Simulation summary

Compound  Space group  Method  Remark  Result
1T-palladium disulfide  P-3m1, no. 164  r2SCAN+rVV10  -  maximum ρλ over the transport axes 34.8 ×10⁻¹⁶ Ω m²
LaCu₂GaGe  P4/nmm, no. 129  r²SCAN  -  stiffness coefficient c11 185 GPa; stiffness coefficient c12 39.3 GPa; stiffness coefficient c13 75.0 GPa; stiffness coefficient c33 146 GPa; stiffness coefficient c44 69.1 GPa; stiffness coefficient c66 47.2 GPa
K2SrMgBr6  P21/c  r2SCAN+SOC  -  r²SCAN bandgap including SOC 5.03 eV
ZrTaMnRu  P4mm, no. 99  r²SCAN  -  magnitude of e²qQ/h at the Ta site 45.3 MHz; highest Ta NQR frequency 9.71 MHz; manganese electric field gradient (V_zz) 1.16 ×10²¹ V/m²; (V_xx − V_yy)/V_zz at the Mn site 0.00; magnitude of e²qQ/h at the Mn site 9.24 MHz; highest Mn NQR frequency 2.77 MHz
La₂Pd₉Ag  P4/mmm, no. 123  r²SCAN  -  lanthanum electric field gradient (V_zz) -0.64 ×10²¹ V/m²; (V_xx − V_yy)/V_zz at the La site 0.00; magnitude of e²qQ/h at the La site 3.17 MHz; highest La NQR frequency 0.680 MHz; silver electric field gradient (V_zz) -0.13 ×10²¹ V/m²; (V_xx − V_yy)/V_zz at the Ag site 0.00
Cu2Ru3O8  C2/m  r²SCAN  -  net magnetization 0.00 μB per atom
P2Te  C2/m  r2SCAN+rVV10  metallic, and in good metals electrons carry most of the heat  ratio of bulk modulus to shear modulus 2.01; longitudinal wave speed c_L 3.42 km/s; transverse speed of sound 1.87 km/s; mean sound velocity v_m 2.08 km/s; Debye characteristic temperature 215 K; minimum phonon thermal conductivity 0.48 W/m-K
CaMn₃O₆  P2₁/c, no. 14  r2SCAN+U  -  band gap pressure coefficient -3.2 meV/GPa; computed slope of E_g versus the natural logarithm of volume 0.41 eV; volume dependence of the magnetic moment, ∂ln m/∂ln V 0.25; bulk modulus under hydrostatic loading 130 GPa